TaV₂N (C2/m), (010) surface, 8.7 Å thick by MVS → DOS within ~0.2 eV of EF 0.619 states/eV per atom
quaternary Heusler MnRhCoSn, (110) surface, 8.6 Å thick by DFT-r2SCAN → surface formation energy 1.7 J m⁻²